Sc5P4S (I4/m, no. 87); r2SCAN; ΔEf: -1.83 eV per atom
MnVSbO6 (Pbcn, no. 60); r²SCAN+U; phonon mean free path at 50% cumulative lattice thermal conductivity at room temperature (BTE, r2SCAN+U): 37.6 nm; four-phonon scattering fraction for heat-carrying modes at room temperature from the Boltzmann transport equation with r2SCAN+U: 4.0 %